RPBE//r2SCAN+rVV10 gives the reaction N-H* + Si2Cl6 → N-Si(SiCl3)Cl2* + HCl (first ligand exchange; SiCl3 = trichlorosilyl) on Si(100)-2×1 saturated with coadsorbed NH2 and H (one pair per dimer, all NH2 on one side of the row) (simulation box cross-sectional area: 1.18 nm2) (remark: r2SCAN+rVV10 missed its lab check on barriers) an energy barrier relative to the adsorbed reactants of 0.31 eV, an E(TS) − E(separated reactants) of 1.36 eV, a reverse activation barrier Ea,r with respect to the adsorbed products of 0.66 eV and an overall barrier for reaction and desorption, taken as the largest uphill energy difference from any earlier to any later state of 1.36 eV. transition-state theory on r2SCAN+rVV10 gives the reaction [C4H9S]* + Hf(OiPr)4 → OiPr* + [C4H9S]Hf(OiPr)3 (Hf(OiPr)4 = tetraisopropoxohafnium) at a full inhibitor layer of butanethiol (bound by BuSH → C4H9S* + ½ H2; 5.7 per nm²) on clean (0001) facet of Ru (1.57 nm² surface unit cell, gas-phase pressure of 10 Pa) (remark: not checked against measurements; a structure isn't fully relaxed; a surface atom is drawn up, over an unknown barrier; an inhibitor lifts off the surface, over an unknown barrier; from a constrained structure, not a true saddle; with estimated vibrations) a log10 of the prefactor of the reaction from the adsorbed state in s⁻¹ at 250 °C of 11.4 and a log k (base 10, k in s⁻¹) for the surface reaction from the adsorbed state at 250 °C of -54.4. optB88-vdW//rev-vdW-DF2 gives BC on Si-terminated NiSi2(111) (remark: the same calculation in rev-vdW-DF2 missed its lab check) a formation energy relative to BH3(g), CH4(g) and H2(g) of 2.13 eV. HSE06 hybrid DFT predicts that Cl incorporated on the C sublattice (Cl_C) in 4H-silicon carbide (4H polytype, charge 0, spin 1/2, on the hexagonal site of C, about Cs symmetry, nucleus: Si with 4 C at 1.88 to 1.91 Å and 1 Si at 2.64 Å, 2.64 Å from the atom with the most spin, mean of 2 alike) has a net unpaired spin inside the atomic Voronoi polyhedron of 0.058 electrons, a s-projected spin magnetization within the atom's PAW sphere of 0.003 electrons, an integrated p spin density inside the atomic PAW sphere of 0.001 electrons and an integrated d spin density inside the atomic PAW sphere of 0.015 electrons. CCSD(T)//ωB97X-D3(BJ) predicts that the gas-phase dissociative ionization e⁻ + SeHPh → SeH⁺ + Ph + 2 e⁻ (remark: not checked against measurements) has a thermodynamic threshold (T = 0 K) of 12.93 eV. optB88-vdW//PBE0-D3(BJ) predicts that the gas-phase reaction CH3NHCHCH2 → CH3NCHCH2 + H (remark: not checked against measurements) has a molar reaction enthalpy at 298 K of 347.1 kJ mol⁻¹. r2SCAN+rVV10 gives a Si atom (bonded to H and 3 C) of intact adsorbed SiHMe3 on clean (0001)-oriented α-Al2O3 surface (at a coverage of 0.73/nm²) (remark: at best metastable, as a reacted form is lower) a bond distance R(Si–H) of 1.54 angstrom, a smallest bond length d(Si–C) of 1.85 angstrom, a max. Si-C bond distance of 1.86 angstrom and a Δz above the uppermost heavy atom of the adsorbate-free surface of 3.1 angstrom. HSE06 (relaxed in HSE06) predicts that a substitutional chlorine impurity (Cl_O) in an amorphous oxide of In and Zn in the atomic ratio 5:1 (remark: a learned potential made the glass; not checked against measurements; some sites trap no further electrons; some of its traps are shallow in r2SCAN, and may ionise in a larger cell) has a standard deviation of the (+1/-1) charge transition level over sites of 0.23 eV. transition-state theory on PBEsol with r2SCAN+rVV10's prefactor gives a single Ir adatom on Cu(100) with both in-plane lattice constants reduced by 1.5% (remark: not checked against measurements) a per-path rate constant for hopping in the lowest-barrier direction at 25 °C of 1.7e-07 s⁻¹, a per-path rate constant for hopping in the lowest-barrier direction at 100 °C of 0.0013 s⁻¹, a per-path rate constant for hopping in the lowest-barrier direction at 250 °C of 32 s⁻¹ and a per-path rate constant for hopping in the lowest-barrier direction at 400 °C of 8900 s⁻¹. r2SCAN+SOC + Boltzmann transport with a constant mean free path gives ZrNbP (Pnma, #62) (r2SCAN cell and atomic positions, with c > a > b) (remark: the same calculation in r2SCAN missed its lab check) a single-band carrier concentration at 295 K from the absolute value of the mean RH of 1.47 ×10²² cm⁻³ and a Hall mobility per nm of mean free path at 295 K of 2.11 cm2/V·s. r2SCAN+rVV10 predicts that Co_2 on TiN(111) whose next N layer is fully replaced by NH (most favorable stacked or standing-up configuration) (remark: an idealized termination) has a d_min(Co-Co) in the cluster of 2.23 angstrom, a minimum distance to surface N atoms of 1.94 angstrom, a qB(cluster) of 0.37 e, a net spin magnetization of the cluster by Hirshfeld partitioning of 4.3 Bohr magnetons and an adhesion energy relative to the free cluster frozen in its supported geometry (positive = bound) of 2.99 eV. HSE06 hybrid DFT predicts that B at an interstitial site (B_i) in B-tantalum pentoxide (remark: a lower state may be missing; this method missed its lab check on levels) has a zero-phonon energy for hole capture at a centre of charge +2 of 4.16 eV, a dFC (hole capture, initial charge state +2) of 0.85 eV, a ⟨ħω⟩ (h⁺ capture, initial q = +2) of 92 meV, a Huang–Rhys factor (lower bound) for hole capture in the +2 charge state of 9.2, a classical activation energy for non-radiative capture of a hole by the defect with charge +2 of 3.22 eV and an Eem (radiative h⁺ capture, initial charge +2) of 3.31 eV. r2SCAN meta-GGA gives an O atom (bonded to 4 In; 2.70 Å from the defect) at an O vacancy (charge 0; the missing O was bonded to 1 In and 3 Zn; nearest metals In at 1.3 Å, Zn at 1.7 Å, Zn at 2.4 Å, Zn at 2.6 Å and Zn at 3.5 Å) in amorphous In-Zn oxide (In:Zn = 1:2) (remark: such values missed their lab check; a learned potential made the glass) a ¹⁷O quadrupole coupling C_Q (eQV_zz/h) of -2.27 MHz and a ηQ of 0.60. HSE06-D3(BJ)//r2SCAN+rVV10 with a ωB97M-V cluster correction predicts that the etch step (*O)2SiF2 + CF2(g) → (*O)SiF2-CF2-*O (CF2 inserting into the Si-O back bond) on amorphous SiO2 slab carrying 4.1 F atoms per nm² of surface (before its 1.61 Å bond breaks, one Si at the site has bonded neighbors F at 1.56, 1.58 Å and O at 1.60, 1.61 Å, simulation cell area 1.45 nm²) (remark: not checked against measurements; one patch of a glass that a learned potential made; one site of one small amorphous model; the surface is metastable, as it has a lower form) has an adsorption energy E_ads before reaction (negative = exothermic) of -0.20 eV and a product energy minus the sum of the isolated reactant energies of -0.45 eV. r2SCAN meta-GGA predicts that an In atom (bonded to 4 O and 1 H; to 5 O without the defect; 1.89 Å from the defect) at an O vacancy holding one H (charge +1; as H on metal; the missing O was bonded to 2 In, 1 Ga and 1 Zn; nearest metals In at 2.0 Å, Zn at 2.1 Å, Ga at 2.2 Å, In at 2.8 Å and Zn at 3.2 Å) in amorphous InGaZnO4 (remark: not checked against measurements; a learned potential made the glass; without the cell's charged background, about 0.2 eV higher per unit of positive charge; with the core hole its sign may differ) has an initial-state chemical shift of the In 1s binding energy from its mean in the defect-free film of 0.14 eV and an In 1s binding energy shift in the initial-state approximation, relative to the same atom without the defect of 0.54 eV. HISS gives missing O atom near the interface of amorphous SiO2 with amorphous InGaZnO4, atomistic model 2 (z = 5.7 Å into a-SiO2 (z = 0 at interface 2), bonding neighbors: 2 Si, EF = 0 at the a-InGaZnO4 VBM, O2 molecules as chemical potential reference) (remark: one site in one model; not checked against measurements) a defect formation energy in charge state +2 of 0.00 eV and a defect formation energy in charge state 0 of 6.15 eV.